First-principles data

Formula  System  Method  Remark  Result
freestanding (-101)-oriented monoclinic Hf0.5Zr0.5O2 (P21/c) thin film with a thickness of 8 cation layers  Hf and Zr occupying alternate planes, +3% equibiaxial strain, adsorbate-free  HSE06 on r2SCAN+rVV10 geometries  this method missed its lab check; the k-mesh can miss a band edge  E_vac − E_VBM(bulk) averaged over both surfaces 7.19 eV
vacuum-separated HfO2 (001) slab containing 6 cation planes and constructed from the nonpolar orthorhombic structure (space group Pbcn)  H2O adsorbed on both surfaces at 1 per 28 Å² each, indexed to lattice parameters 4.9, 5.7 and 5.2 Å  r2SCAN+rVV10  not checked against measurements; sensitive to the arrangement of H; the k-mesh can miss a band edge  IP (average of both sides) 6.50 eV; χ (mean of both faces) 1.61 eV; theoretical band gap (counting any surface states) 4.88 eV